Computed values

The (11-20) facet of rhombohedral V2GaC in R-3m, rhombohedral (5.8 Å film) was studied in BLYP, where its density of states within about 0.2 eV of the Fermi level equals 0.710 states/eV per atom.
YRuRhSn in F-43m was studied in rMGGAC, where its density of states within about 0.2 eV of the Fermi level equals 0.138 states/eV per atom.
tetragonal MgFe4Rh5 in P4/mmm, tetragonal was studied in HSE03, where its density of states within about 0.2 eV of the Fermi level equals 0.257 states/eV per atom, its spin polarisation near the Fermi level equals -39.14 % and its largest spin moment on one atom equals 3.681 μB.
The (0001) facet of hexagonal Co2Sn3 in P63/mmc, hexagonal (12.6 Å film) was studied in HSE, where its density of states within about 0.2 eV of the Fermi level equals 0.367 states/eV per atom.
Within HISS, the (11-20) facet of hexagonal BaPtZn in P-6m2, hexagonal (17.5 Å film) is found to have a density of states within about 0.2 eV of the Fermi level of 0.306 states/eV per atom.
Within TM, the (1 0 0) facet of tetragonal TiPd2Sn in I4/mmm, tetragonal (6.4 Å film) is found to have a density of states within about 0.2 eV of the Fermi level of 1.102 states/eV per atom.
tetragonal TaVSi in P4/nmm, tetragonal was studied in MS0, where its density of states within about 0.2 eV of the Fermi level equals 0.477 states/eV per atom.
Within r²SCAN, a (001) slab of LaZn2In (about 8 Å thick (on the ordered crystal's own axes), with Sn for the outermost In) is found to have a density of states within about 0.2 eV of the Fermi level of 0.264 states/eV per atom.
Within rVV10, a 2D sheet of hexagonal Fe2Ga2S5 in P63/mmc, hexagonal (1 layer) (remark: not the ground state; doubtful: the cells may differ in a second way, such as a distortion that only some of them made, so their differences needn't come from the stated change) is found to have a density of states within about 0.2 eV of the Fermi level of 0.846 states/eV per atom.
Within GGA-PBEsol, hexagonal YbCuSb in P63mc, hexagonal (remark: doubtful) is found to have a density of states within about 0.2 eV of the Fermi level of 1.590 states/eV per atom.
The (010) surface of IrNi5 in Cm (3.8 Å film) was studied in r²SCAN (remark: doubtful: the cell isn't fully relaxed), where its density of states within about 0.2 eV of the Fermi level equals 0.912 states/eV per atom, its spin polarisation near the Fermi level equals -62.10 % and its largest spin moment on one atom equals 1.368 μB.
The (10-11) facet of rhombohedral Co2AgSn4 in R-3m, rhombohedral (3.6 Å film) was studied in GGA-PBEsol (remark: doubtful), where its density of states within about 0.2 eV of the Fermi level equals 0.867 states/eV per atom.
tetragonal Hf2Ni2Au in P4/mbm, tetragonal was studied in MS-PBEl, where its density of states within about 0.2 eV of the Fermi level equals 0.505 states/eV per atom.
Within HSE, the (11-20) surface of Mg4RhPd2Au in R-3m (8.9 Å film) is found to have a density of states within about 0.2 eV of the Fermi level of 0.333 states/eV per atom.
A 2D sheet of monoclinic TaSn3S4Se4 in Pm, monoclinic (2 layers) was studied in DFT-LDA (remark: doubtful), where its density of states within about 0.2 eV of the Fermi level equals 0.232 states/eV per atom.
Within HSE, the (1 0 0) facet of tetragonal LaZr2Ir2 in I4/mmm, tetragonal (6.8 Å film) is found to have a density of states within about 0.2 eV of the Fermi level of 0.797 states/eV per atom.